Computed values

compound & space group & system & method & result \\
\hline
Ba3Ag8 & Immm & - & GGA-PBEsol & electronic density of states near the Fermi level (within about 0.4 eV) 0.387 states/eV per atom \\
Nb2Mo2AlC3 & P6_3/mmc & - & GGA-PBEsol & electronic density of states near the Fermi level (within about 0.4 eV) 0.466 states/eV per atom; isotropic shear modulus μ (Hill approximation) 132.9 GPa; polycrystalline Young's modulus (Hill) 336.3 GPa; elastic constant C11 448.1 GPa; elastic constant C12 145.7 GPa; elastic constant C13 146.9 GPa \\
RhPtCuAl & F-43m & Ag_Cu center, substitution level 1/8 & HSE06 & electronic density of states near the Fermi level (within about 0.4 eV) 0.251 states/eV per atom \\
Ca4InSb & P4/mmm & neutral V_In center, simulation box of 24 atoms & sX-LDA & electronic density of states near the Fermi level (within about 0.4 eV) 0.473 states/eV per atom \\
Ti6GaSi & P-6m2 & - & AM05 & electronic density of states near the Fermi level (within about 0.4 eV) 1.017 states/eV per atom \\
Sc4IrAg3 & R-3m & - & LAK & electronic density of states near the Fermi level (within about 0.4 eV) 0.663 states/eV per atom \\
MnAl12 & Im-3 & Co substituting for Al, 8.33% Co & MS-PBEl & electronic density of states near the Fermi level (within about 0.4 eV) 0.462 states/eV per atom \\
Mg2Ni3In3 & P6_3/mcm & Si_In center, substitution level 1/12 & r²SCAN & electronic density of states near the Fermi level (within about 0.4 eV) 0.369 states/eV per atom \\